DFT results

Task: estimate the r2SCAN+rVV10 result for the P21/c monoclinic phase of HfO2 with Ca dopants on 3.12% of cation sites and Nb co-dopants on 6.25% (zero stress, one Hf29Nb2CaO64 special quasirandom structure (SQS)) (remark: not checked against measurements).
Answer: relative energy (polar Pca2_1 phase = 0) -40.6 meV per formula unit